First-principles data

Cs₂Ga₂Br₅Cl in No. 1 by DFT (PBEsol) → computed band gap 3.08 eV